[r2SCAN+U] copper beryllium aluminum oxide CuBe3AlO5 in #186: density = 4.09 g/cm³, energy above competing phases = 11 meV/atom
[optB86b-vdW] Cs2La2AsS2 in #166: volume = 38 Å³/atom
[DFT (PBEsol)] rhombohedral LAO, neutral vacancy on the oxygen sublattice (VO), O-rich: formation energy = 6.3 eV
[r2SCAN+rVV10] Cu5Pb2Sn4 intermetallic in #164: magnetic moment = 0.0 μB/atom
[r2SCAN+rVV10] Cu2MgI4 in I-42m: shear modulus = 11 GPa, Young's modulus = 29 GPa
[r2SCAN meta-GGA] palladium boride Pd3B2 in #167, (10-14) slab: work function = 4.6 eV
[r2SCAN meta-GGA] niobium vanadium manganese silicide Nb15VMn15Si in #160, (0001) slab, spin polarisation off: surface energy = 2.9 J/m2
[HSE06 with spin-orbit coupling where it matters, over all directions] TeSe3O in P1: electron effective mass = 1.61 m_e
[r2SCAN meta-GGA] MoCr2C2 in Cmcm: density = 7.21 g/cm³, energy above competing phases = 136 meV/atom, cohesive energy = 5.50 eV/atom, states at Fermi level = 0.62 per eV per atom
[r2SCAN meta-GGA] dysprosium copper sulfide Dy4Cu6S9 in #164: density = 5.97 g/cm³, energy above competing phases = 3 meV/atom
[r2SCAN meta-GGA] CaBe8C3N2 in P-3m1: volume = 8 Å³/atom
[r2SCAN meta-GGA] zirconium gallium germanide ZrGa2Ge in #63: volume = 18 Å³/atom
[r2SCANh] CaCu2GeS4 in I-42m: magnetic moment = 0.0 μB/atom
[DFT (PBEsol)] K3BeF5 in I4/mcm: density = 2.72 g/cm³
[DFT (PBEsol)] lithium magnesium tantalum oxide Li3MgTaO5 in #2: shear modulus = 73 GPa, Young's modulus = 176 GPa
[r2SCAN+rVV10] Ag2ZnSnTe3S in #8: shear modulus = 15 GPa, Young's modulus = 41 GPa